Computed values

1. Sc3Se2S2 (space group P-1): DFT-r2SCAN lattice constant a 3.730 Å, lattice constant b 6.455 Å, lattice constant c 6.581 Å, density 3.961 g/cm³, mean distance to the nearest neighbour 2.634 Å, mean distance from Sc to its 6 nearest neighbours 2.649 Å
2. RaTe (space group #225): DFT-HSE06 lattice constant a 7.236 Å, density 6.201 g/cm³, mean distance to the nearest neighbour 3.618 Å, shortest distance between two atoms 3.618 Å
3. Pb2Sn4S3Se3 (space group #164), Cl atom occupying a Se lattice site (next to 6 Sn), sublattice concentration 1/9: DFT-r2SCAN lattice constant a 4.206 Å, lattice constant c 21.02 Å, mean distance from the doped site to its 6 nearest neighbours 3.139 Å, change in volume per atom 1.418 %
4. LiLa2FeO6 (space group #148), Sr atom occupying a La lattice site, sublattice concentration 1/8: DFT-r2SCAN (remark: not the ground state) lattice constant a 5.445 Å, lattice constant c 13.08 Å, mean distance from the doped site to its 9 nearest neighbours 2.679 Å, change in volume per atom -0.117 %
5. pyrite-type SnO2 (space group #205), Ge atom occupying a Sn lattice site, sublattice concentration 1/16: DFT-HSE06 lattice constant a 5.062 Å, mean distance from the doped site to its 6 nearest neighbours 1.945 Å, change in volume per atom -1.445 %
6. Mo5Si3 (space group #15), Li atom occupying a Si lattice site (next to 8 Mo and 2 Si), sublattice concentration 1/12: DFT-r2SCAN lattice constant a 10.81 Å, lattice constant b 9.642 Å, lattice constant c 4.884 Å, mean distance from the doped site to its 10 nearest neighbours 2.566 Å, change in volume per atom -0.165 %
7. Li4CuNBr2 (space group Immm), Te substituting for Br, 1 in 10: DFT-r2SCAN lattice constant a 3.669 Å, lattice constant b 6.350 Å, lattice constant c 11.88 Å, mean distance from the doped site to its 6 nearest neighbours 2.685 Å, change in volume per atom 0.515 %
8. Ti5Pt5Ge3Si2 (space group #8): DFT-r2SCAN lattice constant a 7.242 Å, lattice constant b 4.181 Å, lattice constant c 17.26 Å